DFT results

Task: estimate the r2SCAN result for HfNbB2 in R-3m.
Answer: elastic Debye temperature 512.4 K

Q: What does PBEsol give for AlB2P2Sb in P3m1, no. 156?
A: The elastic Debye temperature is 560.0 K.

Task: estimate the PBEsol result for fergusonite lanthanum orthoniobate (at 12 GPa).
Answer: elastic Debye temperature 470.6 K

Q: What does PBEsol give for AlAsBN in R3m, no. 160 (-2% biaxial strain in the (0001) plane)?
A: The elastic Debye temperature is 679.6 K.